- Hf₃NbCN₃ in Pmmm: DFT-HSE06 formation energy per atom -1.4 eV/atom
- Y2CuZnAs2O2 in P-4m2: DFT (LDA) (remark: doubtful: it includes the strain energy of another functional's geometry) formation energy per atom -2.0 eV/atom
- InAl₃Sb₄ in Cm: PET-OMAD-S (machine-learned potential) formation energy per atom -0.1 eV/atom
- SrCrF6 in P312: DFT-r2SCAN formation energy per atom -3.3 eV/atom
- HfCoGe₂ in P4/nmm: DFT-r2SCAN formation energy per atom -0.4 eV/atom
- SrSnS₂ in R3̄m: DFT-PBEsol formation energy per atom -1.3 eV/atom
- ScIrRh6 in Fm-3m: DFT-PBEsol formation energy per atom -0.4 eV/atom
- BeInAlSe₂S₂ in C2: mBEEF formation energy per atom -0.9 eV/atom
- CaAlYZn in P4mm: DFT-HSE06 (remark: doubtful: it includes the strain energy of another functional's geometry) formation energy per atom -0.3 eV/atom
- ZrNbGe₂Sb₂ in P4mm: DFT-PBEsol formation energy per atom -0.6 eV/atom
- Rh₄Sn₇Pb in P4̄3m: r2SCAN-L formation energy per atom -0.3 eV/atom
- AgIn in P1̄: DFT-r2SCAN formation energy per atom 0.0 eV/atom